Relaxed structures from a DFT study of these cases:
- Br in place of one Al atom 2.9 Å below the Al-terminated NiAl(100) surface
- Br in place of one Al atom 5.7 Å below the Al-terminated NiAl(100) surface

They can include metastable forms, forms that only their symmetry keeps from distorting, and reference structures, such as a clean host or a free molecule. Many lattices were held, and may come from another functional. Learned potentials proposed many of the starting structures, and made any amorphous part.

A slab (39 Al, 1 Br and 32 Ni atoms), relaxed in rev-vdW-DF2 with the first 24 atoms held:
72
Lattice="8.1419 0 0 0 8.1419 0 0 0 25" pbc="T T F"
Al 2.035 0 5.5
Al 6.106 0 5.5
Al 0 2.035 5.5
Al 4.071 2.035 5.5
Al 2.035 4.071 5.5
Al 6.106 4.071 5.5
Al 0 6.106 5.5
Al 4.071 6.106 5.5
Ni 0 0 6.939
Ni 4.071 0 6.939
Ni 2.035 2.035 6.939
Ni 6.106 2.035 6.939
Ni 0 4.071 6.939
Ni 4.071 4.071 6.939
Ni 2.035 6.106 6.939
Ni 6.106 6.106 6.939
Al 2.035 0 8.379
Al 6.106 0 8.379
Al 0 2.035 8.379
Al 4.071 2.035 8.379
Al 2.035 4.071 8.379
Al 6.106 4.071 8.379
Al 0 6.106 8.379
Al 4.071 6.106 8.379
Ni 2.033 2.031 9.838
Ni 6.109 2.036 9.847
Ni 0.001 4.076 9.835
Ni 4.068 4.076 9.831
Ni 2.034 6.107 9.84
Ni 6.109 6.113 9.832
Ni 0.002 8.137 9.834
Ni 4.07 8.136 9.835
Al 6.107 0.002 11.268
Al 0.002 2.035 11.267
Al 4.071 2.032 11.26
Al 2.03 4.073 11.265
Al 6.109 4.084 11.26
Al 0.003 6.107 11.276
Al 4.069 6.109 11.269
Al 2.034 8.13 11.269
Ni 4.073 0.001 12.707
Ni 2.041 2.028 12.671
Ni 6.107 2.053 12.672
Ni 4.068 4.067 12.664
Ni 8.137 4.076 12.698
Ni 2.029 6.091 12.737
Ni 6.114 6.119 12.695
Ni 8.139 8.135 12.705
Al 2.026 0 14.129
Al 6.11 0.014 14.141
Al 0.015 2.033 14.146
Al 4.063 2.051 14.139
Al 2.04 4.032 14.135
Al 6.092 4.1 14.134
Al 4.094 6.092 14.139
Al 8.124 6.107 14.224
Ni 2.074 6.087 15.546
Ni 0.006 0.001 15.64
Ni 6.118 2.09 15.551
Ni 8.125 4.061 15.602
Ni 4.04 8.113 15.609
Ni 2.038 1.968 15.692
Ni 4.067 4.098 15.696
Ni 6.09 6.141 15.673
Al 4.109 2.022 16.943
Al 1.975 4.081 16.923
Al 6.12 0.048 16.951
Al 8.115 2.042 16.994
Al 6.146 4.109 16.976
Al 4.063 6.127 17.026
Al 1.987 8.048 16.991
Br 2.858 7.081 19.166

A slab (39 Al, 1 Br and 32 Ni atoms), relaxed in rev-vdW-DF2 with the first 24 atoms held:
72
Lattice="8.1419 0 0 0 8.1419 0 0 0 25" pbc="T T F"
Al 2.035 0 5.5
Al 6.106 0 5.5
Al 0 2.035 5.5
Al 4.071 2.035 5.5
Al 2.035 4.071 5.5
Al 6.106 4.071 5.5
Al 0 6.106 5.5
Al 4.071 6.106 5.5
Ni 0 0 6.939
Ni 4.071 0 6.939
Ni 2.035 2.035 6.939
Ni 6.106 2.035 6.939
Ni 0 4.071 6.939
Ni 4.071 4.071 6.939
Ni 2.035 6.106 6.939
Ni 6.106 6.106 6.939
Al 2.035 0 8.379
Al 6.106 0 8.379
Al 0 2.035 8.379
Al 4.071 2.035 8.379
Al 2.035 4.071 8.379
Al 6.106 4.071 8.379
Al 0 6.106 8.379
Al 4.071 6.106 8.379
Ni 2.029 2.039 9.834
Ni 6.109 2.037 9.841
Ni 0.001 4.073 9.834
Ni 4.067 4.077 9.834
Ni 2.034 6.106 9.834
Ni 6.112 6.102 9.837
Ni 0.004 8.137 9.837
Ni 4.069 8.139 9.841
Al 4.064 2.042 11.258
Al 8.14 2.035 11.268
Al 2.028 4.079 11.27
Al 6.108 4.071 11.267
Al 0.007 6.099 11.276
Al 4.071 6.108 11.268
Al 2.035 8.141 11.267
Al 6.113 8.135 11.261
Ni 4.073 0.009 12.669
Ni 2.029 2.045 12.685
Ni 6.097 2.032 12.669
Ni 4.063 4.078 12.685
Ni 8.137 4.068 12.724
Ni 2.039 6.112 12.725
Ni 6.119 6.095 12.689
Ni 0.01 8.129 12.69
Al 2.041 0.024 14.143
Al 8.139 2.016 14.144
Al 4.048 2.058 14.131
Al 6.084 4.064 14.143
Al 4.091 6.109 14.145
Al 6.12 8.126 14.117
Al 2.032 4.075 14.153
Al 0.011 6.095 14.214
Ni 4.105 0.029 15.567
Ni 6.079 2 15.565
Ni 8.137 4.035 15.614
Ni 2.072 6.113 15.614
Ni 6.13 6.091 15.618
Ni 0.013 8.119 15.616
Ni 2.001 2.103 15.7
Ni 4.006 4.106 15.701
Al 4.074 2.033 16.942
Al 2.035 8.131 16.949
Al 8.081 2.002 16.972
Al 6.12 4.07 16.95
Al 4.106 6.166 16.973
Al 6.142 8.106 16.962
Al 1.94 4.168 17.084
Br 1.882 4.224 19.424

A slab (39 Al, 1 Br and 32 Ni atoms), relaxed in rev-vdW-DF2 with the first 24 atoms held:
72
Lattice="8.1419 0 0 0 8.1419 0 0 0 25" pbc="T T F"
Al 2.035 0 5.5
Al 6.106 0 5.5
Al 0 2.035 5.5
Al 4.071 2.035 5.5
Al 2.035 4.071 5.5
Al 6.106 4.071 5.5
Al 0 6.106 5.5
Al 4.071 6.106 5.5
Ni 0 0 6.939
Ni 4.071 0 6.939
Ni 2.035 2.035 6.939
Ni 6.106 2.035 6.939
Ni 0 4.071 6.939
Ni 4.071 4.071 6.939
Ni 2.035 6.106 6.939
Ni 6.106 6.106 6.939
Al 2.035 0 8.379
Al 6.106 0 8.379
Al 0 2.035 8.379
Al 4.071 2.035 8.379
Al 2.035 4.071 8.379
Al 6.106 4.071 8.379
Al 0 6.106 8.379
Al 4.071 6.106 8.379
Ni 2.047 2.035 9.838
Ni 6.096 2.035 9.838
Ni 0 4.082 9.838
Ni 4.071 4.081 9.839
Ni 2.045 6.106 9.839
Ni 6.096 6.106 9.84
Ni 0 8.131 9.838
Ni 4.071 8.132 9.839
Al 0.001 2.035 11.168
Al 4.072 2.035 11.251
Al 2.046 4.081 11.268
Al 6.096 4.081 11.268
Al 0 6.107 11.25
Al 4.071 6.106 11.287
Al 2.046 8.132 11.268
Al 6.096 8.131 11.268
Ni 6.015 2.035 12.65
Ni 0 4.163 12.649
Ni 4.071 0 12.718
Ni 2.129 2.035 12.65
Ni 4.071 4.07 12.718
Ni 2.035 6.106 12.717
Ni 6.106 6.106 12.717
Ni 0 8.049 12.65
Br 0.001 2.035 13.951
Al 4.073 2.035 14.201
Al 2.068 4.104 14.215
Al 6.074 4.103 14.215
Al 0 6.106 14.2
Al 4.07 6.105 14.189
Al 2.067 8.109 14.216
Al 6.074 8.109 14.216
Ni 4.071 4.078 15.684
Ni 2.044 6.106 15.683
Ni 6.096 6.105 15.682
Ni 4.07 8.131 15.684
Ni 2.198 2.035 15.845
Ni 5.947 2.034 15.848
Ni 0 4.232 15.844
Ni 8.14 7.979 15.844
Al 0.002 2.034 16.871
Al 2.062 4.098 17.081
Al 6.08 4.098 17.082
Al 4.07 6.104 17.074
Al 2.061 8.113 17.082
Al 6.079 8.111 17.083
Al 4.071 2.032 17.229
Al 8.141 6.105 17.23

A slab (39 Al, 1 Br and 32 Ni atoms), relaxed in rev-vdW-DF2 with the first 24 atoms held:
72
Lattice="8.1419 0 0 0 8.1419 0 0 0 25" pbc="T T F"
Al 2.035 0 5.5
Al 6.106 0 5.5
Al 0 2.035 5.5
Al 4.071 2.035 5.5
Al 2.035 4.071 5.5
Al 6.106 4.071 5.5
Al 0 6.106 5.5
Al 4.071 6.106 5.5
Ni 0 0 6.939
Ni 4.071 0 6.939
Ni 2.035 2.035 6.939
Ni 6.106 2.035 6.939
Ni 0 4.071 6.939
Ni 4.071 4.071 6.939
Ni 2.035 6.106 6.939
Ni 6.106 6.106 6.939
Al 2.035 0 8.379
Al 6.106 0 8.379
Al 0 2.035 8.379
Al 4.071 2.035 8.379
Al 2.035 4.071 8.379
Al 6.106 4.071 8.379
Al 0 6.106 8.379
Al 4.071 6.106 8.379
Ni 0.088 0 9.802
Ni 3.983 0 9.802
Ni 6.106 2.124 9.802
Ni 6.106 6.018 9.802
Ni 2.035 2.044 9.86
Ni 0.009 4.071 9.86
Ni 4.062 4.071 9.86
Ni 2.036 6.098 9.86
Al 2.036 0 11.324
Br 6.107 0.001 11.334
Al 0.033 2.068 11.319
Al 4.038 2.068 11.319
Al 2.036 4.071 11.319
Al 6.107 4.071 11.324
Al 0.034 6.074 11.319
Al 4.038 6.074 11.319
Ni 2.036 2.045 12.779
Ni 0.01 4.072 12.779
Ni 4.062 4.072 12.779
Ni 2.036 6.098 12.78
Ni 0.086 0.001 12.851
Ni 3.984 0.001 12.851
Ni 6.107 2.123 12.851
Ni 6.107 6.022 12.85
Al 2.037 4.071 14.249
Al 2.036 0.001 14.266
Al 6.107 0.002 14.298
Al 0.008 2.044 14.253
Al 4.063 2.044 14.254
Al 6.107 4.073 14.265
Al 0.009 6.099 14.253
Al 4.064 6.1 14.254
Ni 0.002 0.001 15.741
Ni 4.068 0.001 15.741
Ni 6.106 2.042 15.739
Ni 6.109 6.107 15.742
Ni 2.035 2.041 15.767
Ni 0.006 4.072 15.765
Ni 4.068 4.072 15.765
Ni 2.038 6.102 15.765
Al 2.036 0.001 17.116
Al 4.083 2.027 17.125
Al 8.13 2.027 17.125
Al 2.038 4.072 17.12
Al 6.108 4.074 17.116
Al 4.083 6.118 17.125
Al 8.135 6.118 17.125
Al 6.107 0.005 17.155
